SiTa in I-4m2 / PBE / DOS near EF (about ±0.2 eV) 0.540 states/eV per atom
CsCl-type LaMg, biaxially strained by -3% in the (001) plane / PBE+D3(BJ) / DOS near EF (about ±0.2 eV) 0.993 states/eV per atom / Fermi-surface average of vF 3.883 10⁵ m/s / strain energy 7.803 meV atom⁻¹ / average in-plane normal stress (+ tensile, − compressive) -1.332 GPa
Sn2Cu3Pd3 in R-3m, #166, P = 4 GPa / revPBE / DOS near EF (about ±0.2 eV) 0.299 states/eV per atom
ZnCuSSe in P3m1, #156, biaxially strained by +1% in the (10-10) plane / WC / DOS near EF (about ±0.2 eV) 0.487 states/eV per atom / Fermi-surface average of vF 3.836 10⁵ m/s